Formula; System; Functional; Remark; Zn 2p BE shift vs. mean Zn BE of the defect-free film [eV]
amorphous oxide of Ga and Zn in the atomic ratio 1:5; "Zn atom (with a share of the trapped electrons; neighbours O at 1.89 and 1.93 Å; nearest metal Ga at 2.45 Å; 1.57 Å from the defect) at an O vacancy (charge 0; the missing O was bonded to 1 Ga and 2 Zn; nearest metals Zn at 1.6 Å, Zn at 1.6 Å, Ga at 1.6 Å, Zn at 3.2 Å and Zn at 3.4 Å)"; r²SCAN ΔSCF; "not checked against measurements; a learned potential made the glass"; 0.39
amorphous Ga-Zn oxide (Ga:Zn = 1:1); "Zn atom (neighbours O at 1.92, 1.94 and 2.08 Å; H at 1.59 Å; nearest metal Zn at 2.83 Å; 1.59 Å from the defect) at interstitial H (charge -1; as H on metal; nearest metals Zn at 1.6 Å, Zn at 1.8 Å, Ga at 3.1 Å, Ga at 3.1 Å and Zn at 3.3 Å)"; r²SCAN ΔSCF; "not checked against measurements; a learned potential made the glass; usually not the lowest form at this charge; without the cell's charged background, about 0.2 eV higher per unit of positive charge"; -0.14
amorphous In-Zn oxide (In:Zn = 1:3); "Zn atom (with a share of the trapped electrons; neighbours O at 1.92, 1.99 and 2.13 Å; nearest metal Zn at 2.39 Å; 1.83 Å from the defect) at an O vacancy with one H 3.9 Å away (charge -1; as H on metal; the missing O was bonded to 1 In and 3 Zn; the metals nearest to the vacant site are Zn at 1.5 Å, Zn at 1.7 Å, Zn at 1.8 Å, Zn at 2.6 Å and Zn at 2.9 Å)"; r²SCAN ΔSCF; "not checked against measurements; a learned potential made the glass; metals trap two of the electrons, and in HSE06 such forms are almost never as stable as charge +1; without the cell's charged background, about 0.2 eV higher per unit of positive charge"; 0.30
amorphous In-Ga-Zn oxide (In:Ga:Zn = 1:3:2); "Zn atom (neighbours O at 1.98, 1.99, 2.01 and 2.18 Å; nearest metal Ga at 2.88 Å), defect-free, quenched sample 8"; HSE06 ΔSCF on r²SCAN geometries; "not checked against measurements; a learned potential made the glass"; 0.32
amorphous oxide of In and Zn in the atomic ratio 1:2; "Zn atom (with a share of the trapped electrons; neighbours O at 1.92, 1.98 and 2.34 Å; nearest metal Zn at 2.51 Å; 1.62 Å from the defect) at an O vacancy (charge 0; the missing O was bonded to 2 In and 2 Zn; nearest metals Zn at 1.5 Å, Zn at 1.6 Å, In at 2.3 Å, In at 2.6 Å and Zn at 2.9 Å)"; LAK ΔSCF on r²SCAN geometries; "not checked against measurements; a learned potential made the glass"; 0.07